the surface reaction CH₂CHCHCH₂(ads) + O(ads) → CH₂CHCHCH(ads) + OH(ads) on Rh(111) was studied in RPBE//rev-vdW-DF2, where its activation barrier from reactants adsorbed at infinite separation equals 1.60 eV.

the surface reaction CH₃CCHC(CH₂)O(ads) + O(ads) → CH₂CCHC(CH₂)O(ads) + OH(ads) on Mo(110) was studied in rev-vdW-DF2 (remark: this method missed its lab check), where its activation barrier from reactants adsorbed at infinite separation equals 1.49 eV.

Within optB88-vdW//rev-vdW-DF2, the reaction TaCl5* + H* → TaCl4* + HCl* on Al-terminated Al3Ta(110) (remark: the same calculation in rev-vdW-DF2 missed its lab check; only an estimate, as no saddle converged) is found to have an activation barrier from reactants adsorbed at infinite separation of 0.82 eV.

the ligand-elimination step CuCl* + Si* → Cu* + SiCl* on Cu(111) was studied in optB88-vdW//rev-vdW-DF2 (remark: the same calculation in rev-vdW-DF2 missed its lab check; the saddle is only one stage's, and another may be higher; a lower minimum lies just before the saddle; DFT didn't follow the whole path; the top lies below the separated reactants or products), where its activation barrier from reactants adsorbed at infinite separation equals -0.06 eV.

the surface reaction CH₃N(CH)CH₂CN(CH₃)CH₃(ads) + O(ads) → CH₃N(C)CH₂CN(CH₃)CH₃(ads) + OH(ads) on Ni(111) was studied in r2SCAN+rVV10//rev-vdW-DF2 (remark: the same calculation in rev-vdW-DF2 missed its lab check; a lower path, on which other bonds change too, may exist), where its activation barrier from reactants adsorbed at infinite separation equals 1.12 eV.

the surface reaction Al(CH₃)₂(ads) + TiI₄(ads) → Al(CH₃)₂I(ads) + TiI₃(ads) on Al-terminated Al₃Ti(110) was studied in optB88-vdW//rev-vdW-DF2 (remark: the same calculation in rev-vdW-DF2 missed its lab check; the saddle is only one stage's, and another may be higher; DFT didn't follow the whole path; further bonds break past the saddle), where its activation barrier from reactants adsorbed at infinite separation equals 0.18 eV.

Within rev-vdW-DF2, the reaction Ir(Me-amd)* + O* → Ir* + CH3NC(CH3)(O)NCH3* on Ir(111) (Me-amd: N,N'-dimethylacetamidinate) (remark: this method missed its lab check; the saddle is only one stage's, and another may be higher; DFT didn't follow the whole path) is found to have an activation barrier from reactants adsorbed at infinite separation of 1.54 eV.

the reaction TiCpCl3* + SiCl3* → TiCpCl2* + SiCl4* on Si-terminated C54-TiSi2(111) was studied in optB88-vdW//rev-vdW-DF2 (remark: the same calculation in rev-vdW-DF2 missed its lab check; DFT didn't follow the whole path; further bonds break past the saddle), where its activation barrier from reactants adsorbed at infinite separation equals 0.59 eV.